Calculated properties

[WC] Ti₅Si (Cmmm, no. 65), Mo(Ti) (site 1 of 3), 1/30 substitution: average DOS within approximately ±0.4 eV of the Fermi level = 1.312 states/eV per atom
[PBEsol] Ta₃Mn (Pm-3n, no. 223), Vac(Mn) (q = 0), supercell of 32 atoms: average DOS within approximately ±0.4 eV of the Fermi level = 1.016 states/eV per atom
[HSE06] ZrNi₄Cu (F-43m, no. 216): average DOS within approximately ±0.4 eV of the Fermi level = 0.398 states/eV per atom
[optB88-vdW] BaMg₂Ge₂ (I4/mmm, no. 139): average DOS within approximately ±0.4 eV of the Fermi level = 0.340 states/eV per atom
[SG4] Sc₃SnO (C2/m, no. 12), Bi(Sn), 1/6 substitution: average DOS within approximately ±0.4 eV of the Fermi level = 0.849 states/eV per atom
[r2SCAN] aluminum diboride (P6/mmm, no. 191), Co(Al), 1/18 substitution (remark: doubtful): average DOS within approximately ±0.4 eV of the Fermi level = 0.108 states/eV per atom, net spin magnetisation per cell = 2.296 Bohr magnetons
[HISS] chromium gallium carbide MAX phase: average DOS within approximately ±0.4 eV of the Fermi level = 0.272 states/eV per atom
[TM] TiTaNbMo₆ (P312, no. 149): average DOS within approximately ±0.4 eV of the Fermi level = 0.714 states/eV per atom, alloy formation enthalpy from the P-31m parent compounds TiTa₂Mo₆ and TiNb₂Mo₆ = 0.404 meV/atom
[N12] CoSi₄ (I4/mmm, no. 139), Ni(Co), 1/5 substitution: average DOS within approximately ±0.4 eV of the Fermi level = 0.286 states/eV per atom
[HSE06] Ti₂Rh (I4/mmm, no. 139), Si(Ti), 1/18 substitution: average DOS within approximately ±0.4 eV of the Fermi level = 0.377 states/eV per atom
[HSE06] Ti₂Ni₃Si₄ (P2₁/c, no. 14), Zr(Ti), 1/8 substitution: average DOS within approximately ±0.4 eV of the Fermi level = 0.312 states/eV per atom
[r2SCAN] ordered FeGa₀.₂₅Al₀.₇₅ (Pmmm, no. 47), Ru(Fe) (next to 8 Al), 1/16 substitution (remark: doubtful): average DOS within approximately ±0.4 eV of the Fermi level = 0.723 states/eV per atom, spin polarization P close to the Fermi level = -37.28 %, net spin magnetisation per cell = 16.92 Bohr magnetons, largest single-site spin moment (m_max) = 2.673 Bohr magnetons
[PBEsol] Ta3Mo2Rh (P4/mmm), Fe substituting for Mo, 1 in 8: average DOS within approximately ±0.4 eV of the Fermi level = 0.657 states/eV per atom, spin polarization P close to the Fermi level = 1.47 %, net spin magnetisation per cell = 0.147 Bohr magnetons, largest single-site spin moment (m_max) = 0.234 Bohr magnetons
[HISS] MgTiIrRh (F-43m, no. 216): average DOS within approximately ±0.4 eV of the Fermi level = 0.073 states/eV per atom
[N12] La₃Ag₃In (P-1, no. 2), Au(Ag) (next to 1 Ag, 1 In and 7 La), 1/12 substitution: average DOS within approximately ±0.4 eV of the Fermi level = 1.305 states/eV per atom
[PBEsol] A15 V3Pt (Pm-3n), Cu substituting for Pt, 1 in 8: average DOS within approximately ±0.4 eV of the Fermi level = 1.217 states/eV per atom
[MS-B86bl] TaW3S3Se5 (P1), V substituting for W (next to 1 S and 5 Se), 1 in 6: average DOS within approximately ±0.4 eV of the Fermi level = 0.416 states/eV per atom
[r2SCAN+rVV10] Ta₂V₃Co (R-3m, no. 166), Nb(V), 1/12 substitution: average DOS within approximately ±0.4 eV of the Fermi level = 1.023 states/eV per atom
[r2SCAN] ZrTiVN4 (Cmc21): average DOS within approximately ±0.4 eV of the Fermi level = 0.294 states/eV per atom
[BEEF-vdW] ScAgSn (P6₃mc, no. 186), Sb(Sn), 1/12 substitution: average DOS within approximately ±0.4 eV of the Fermi level = 0.355 states/eV per atom
[PBEsol] MnAu₇ (I4/mmm, no. 139), Vac(Au) (q = 0) (site 2 of 3), supercell of 32 atoms: average DOS within approximately ±0.4 eV of the Fermi level = 0.400 states/eV per atom, net spin magnetisation per cell = 0.045 Bohr magnetons, largest single-site spin moment (m_max) = 4.227 Bohr magnetons, spin polarization P close to the Fermi level = 0.52 %
[r2SCAN] CoNi3Au2Cu2N2 (Fmmm): average DOS within approximately ±0.4 eV of the Fermi level = 0.501 states/eV per atom, spin polarization P close to the Fermi level = -33.21 %, largest single-site spin moment (m_max) = 1.713 Bohr magnetons, alloy formation enthalpy from the P4/mmm parent compounds Ni₂AuCuN and Co₂AuCuN = 5.573 meV/atom
[r2SCAN+D3(BJ)-ATM] ordered TiSi₀.₇₅Ge₀.₂₅ (P2/m, no. 10), Vac(Si) (q = 0) (site 3 of 3), supercell of 32 atoms: average DOS within approximately ±0.4 eV of the Fermi level = 0.601 states/eV per atom
[rVV10] ZrI₂Cl (Amm2, no. 38): average DOS within approximately ±0.4 eV of the Fermi level = 0.632 states/eV per atom, GH = 6.63 GPa, VRH Young's modulus = 17.37 GPa, isotropic Poisson ratio (VRH) = 0.310
[SG4] Ti₂SiMoC₄ (P3m1, no. 156), N(C) (next to 1 Si and 3 Ti), 1/16 substitution: average DOS within approximately ±0.4 eV of the Fermi level = 0.359 states/eV per atom
[PBEsol] Ti₃Cu (Pm-3n, no. 223), Vac(Cu) (q = 0), supercell of 32 atoms: average DOS within approximately ±0.4 eV of the Fermi level = 1.269 states/eV per atom
[HSE06] U2W (I4/mmm), neutral U-on-W antisite, 27-atom cell: average DOS within approximately ±0.4 eV of the Fermi level = 1.343 states/eV per atom
[HSE06] A15 Nb3Ge (Pm-3n), Co substituting for Ge, 1 in 8: average DOS within approximately ±0.4 eV of the Fermi level = 0.801 states/eV per atom
[PBEsol+SOC] Cs₄NiO₄ (C2/m, no. 12): average DOS within approximately ±0.4 eV of the Fermi level = 0.650 states/eV per atom, largest single-site spin moment (m_max) = 0.862 Bohr magnetons, maximum magnitude of the site-projected orbital moment = 0.122 Bohr magnetons
[HSE12s] Zr2AlC (Cmcm): average DOS within approximately ±0.4 eV of the Fermi level = 0.294 states/eV per atom
[HISS] Hf₂CSb (P6₃/mmc, no. 194): average DOS within approximately ±0.4 eV of the Fermi level = 0.356 states/eV per atom
[TASK] Zr₂Nb₃Fe (R-3m, no. 166): average DOS within approximately ±0.4 eV of the Fermi level = 0.793 states/eV per atom